ordered Bi2S0.5Te2.5 [Cm], applied [010]–[001] shear of +0.75% by HSE06+D3(BJ) -> theoretical band gap 0.9 eV
C5H8F4N2O [C2/c], at 1.5 gigapascals by HSE06+D3(BJ) -> theoretical band gap 6.4 eV
scheelite-type BaWO4 [I41/a] by DFT (LDA) -> theoretical band gap 4.7 eV
hexagonal ZrO, at 5 gigapascals by hybrid DFT (HSE06) -> theoretical band gap 0.0 eV